We ran r²SCAN on lutetium carbodiimide (Lu₂(CN₂)₃) (R3̄c, no. 167) and found that its vibrational Helmholtz free energy at 50 K is 108 meV per atom, its vibrational Helmholtz free energy at 100 K is 106 meV per atom, its vibrational Helmholtz free energy at 200 K is 96 meV per atom, its vibrational Helmholtz free energy at 298 K is 80 meV per atom, its vibrational Helmholtz free energy at 600 K is -1 meV per atom and its vibrational Helmholtz free energy at 1000 K is -158 meV per atom.

When Ga₃Ni₂₀B₆ (Fm3̄m, no. 225) is calculated with r²SCAN, the vibrational Helmholtz free energy at 50 K is 51 meV per atom, the vibrational Helmholtz free energy at 100 K is 49 meV per atom, the vibrational Helmholtz free energy at 200 K is 38 meV per atom, the vibrational Helmholtz free energy at 298 K is 18 meV per atom, the vibrational Helmholtz free energy at 600 K is -83 meV per atom and the vibrational Helmholtz free energy at 1000 K is -275 meV per atom.

We ran r2SCAN+U on PtNiGeO₆ (P3̄1c, no. 163) and found that its vibrational Helmholtz free energy at 50 K is 73 meV per atom, its vibrational Helmholtz free energy at 100 K is 71 meV per atom, its vibrational Helmholtz free energy at 200 K is 64 meV per atom, its vibrational Helmholtz free energy at 298 K is 50 meV per atom, its vibrational Helmholtz free energy at 600 K is -27 meV per atom and its vibrational Helmholtz free energy at 1000 K is -185 meV per atom.

We ran r²SCAN on RhCuCa₃O₆ (C2/c, no. 15) and found that its vibrational Helmholtz free energy at 50 K is 59 meV per atom, its vibrational Helmholtz free energy at 100 K is 57 meV per atom, its vibrational Helmholtz free energy at 200 K is 48 meV per atom, its vibrational Helmholtz free energy at 298 K is 31 meV per atom, its vibrational Helmholtz free energy at 600 K is -60 meV per atom and its vibrational Helmholtz free energy at 1000 K is -237 meV per atom.

We ran r²SCAN on BaCaO2 (Pnma) and found that its vibrational Helmholtz free energy at 50 K is 44 meV per atom, its vibrational Helmholtz free energy at 100 K is 41 meV per atom, its vibrational Helmholtz free energy at 200 K is 27 meV per atom, its vibrational Helmholtz free energy at 298 K is 3 meV per atom, its vibrational Helmholtz free energy at 600 K is -110 meV per atom and its vibrational Helmholtz free energy at 1000 K is -317 meV per atom.

We ran r2SCAN+rVV10 on chalcopyrite lithium indium ditelluride and found that its vibrational Helmholtz free energy at 50 K is 27 meV per atom, its vibrational Helmholtz free energy at 100 K is 20 meV per atom, its vibrational Helmholtz free energy at 200 K is -6 meV per atom, its vibrational Helmholtz free energy at 298 K is -43 meV per atom, its vibrational Helmholtz free energy at 600 K is -198 meV per atom and its vibrational Helmholtz free energy at 1000 K is -464 meV per atom.

When Fe2P-type Mn2P (P-62m) is calculated with r²SCAN, the vibrational Helmholtz free energy at 50 K is 44 meV per atom, the vibrational Helmholtz free energy at 100 K is 43 meV per atom, the vibrational Helmholtz free energy at 200 K is 31 meV per atom, the vibrational Helmholtz free energy at 298 K is 10 meV per atom, the vibrational Helmholtz free energy at 600 K is -95 meV per atom and the vibrational Helmholtz free energy at 1000 K is -294 meV per atom.

We ran r²SCAN on MnLa₄OSe₆ (P6₃mc, no. 186) and found that its vibrational Helmholtz free energy at 50 K is 24 meV per atom, its vibrational Helmholtz free energy at 100 K is 19 meV per atom, its vibrational Helmholtz free energy at 200 K is -6 meV per atom, its vibrational Helmholtz free energy at 298 K is -41 meV per atom, its vibrational Helmholtz free energy at 600 K is -195 meV per atom and its vibrational Helmholtz free energy at 1000 K is -457 meV per atom.

We ran r2SCAN+rVV10 on InMgAgSe₃ (Cm, no. 8) and found that its vibrational Helmholtz free energy at 50 K is 25 meV per atom, its vibrational Helmholtz free energy at 100 K is 19 meV per atom, its vibrational Helmholtz free energy at 200 K is -7 meV per atom, its vibrational Helmholtz free energy at 298 K is -44 meV per atom, its vibrational Helmholtz free energy at 600 K is -200 meV per atom and its vibrational Helmholtz free energy at 1000 K is -466 meV per atom.

When MnCu₃Se₄ (I4̄2m, no. 121) is calculated with r²SCAN, the vibrational Helmholtz free energy at 50 K is 26 meV per atom, the vibrational Helmholtz free energy at 100 K is 20 meV per atom, the vibrational Helmholtz free energy at 200 K is -4 meV per atom, the vibrational Helmholtz free energy at 298 K is -40 meV per atom, the vibrational Helmholtz free energy at 600 K is -191 meV per atom and the vibrational Helmholtz free energy at 1000 K is -452 meV per atom.

When La3BeAlS7 (P63) is calculated with r²SCAN, the vibrational Helmholtz free energy at 50 K is 40 meV per atom, the vibrational Helmholtz free energy at 100 K is 37 meV per atom, the vibrational Helmholtz free energy at 200 K is 22 meV per atom, the vibrational Helmholtz free energy at 298 K is -4 meV per atom, the vibrational Helmholtz free energy at 600 K is -123 meV per atom and the vibrational Helmholtz free energy at 1000 K is -339 meV per atom.

We ran r2SCAN+U+rVV10 on C4H20MnN2O10S2 (P-1) and found that its vibrational Helmholtz free energy at 50 K is 212 meV per atom, its vibrational Helmholtz free energy at 100 K is 211 meV per atom, its vibrational Helmholtz free energy at 200 K is 206 meV per atom, its vibrational Helmholtz free energy at 298 K is 196 meV per atom, its vibrational Helmholtz free energy at 600 K is 147 meV per atom and its vibrational Helmholtz free energy at 1000 K is 44 meV per atom.

When barium aluminum silicate (BaAl₂Si₂O₈) (C2/c, no. 15) is calculated with r²SCAN, the vibrational Helmholtz free energy at 50 K is 90 meV per atom, the vibrational Helmholtz free energy at 100 K is 88 meV per atom, the vibrational Helmholtz free energy at 200 K is 80 meV per atom, the vibrational Helmholtz free energy at 298 K is 65 meV per atom, the vibrational Helmholtz free energy at 600 K is -10 meV per atom and the vibrational Helmholtz free energy at 1000 K is -163 meV per atom.

When Ca₂TeO₅ (C2/c, no. 15) is calculated with r²SCAN, the vibrational Helmholtz free energy at 50 K is 67 meV per atom, the vibrational Helmholtz free energy at 100 K is 66 meV per atom, the vibrational Helmholtz free energy at 200 K is 58 meV per atom, the vibrational Helmholtz free energy at 298 K is 42 meV per atom, the vibrational Helmholtz free energy at 600 K is -41 meV per atom and the vibrational Helmholtz free energy at 1000 K is -208 meV per atom.

When 6H-Ru₂GdBa₃O₉ is calculated with r²SCAN, the vibrational Helmholtz free energy at 50 K is 53 meV per atom, the vibrational Helmholtz free energy at 100 K is 50 meV per atom, the vibrational Helmholtz free energy at 200 K is 36 meV per atom, the vibrational Helmholtz free energy at 298 K is 14 meV per atom, the vibrational Helmholtz free energy at 600 K is -94 meV per atom and the vibrational Helmholtz free energy at 1000 K is -293 meV per atom.

We ran r²SCAN on Al₃NiY₃Ge₂ (P6̄2m, no. 189) and found that its vibrational Helmholtz free energy at 50 K is 34 meV per atom, its vibrational Helmholtz free energy at 100 K is 31 meV per atom, its vibrational Helmholtz free energy at 200 K is 15 meV per atom, its vibrational Helmholtz free energy at 298 K is -12 meV per atom, its vibrational Helmholtz free energy at 600 K is -137 meV per atom and its vibrational Helmholtz free energy at 1000 K is -361 meV per atom.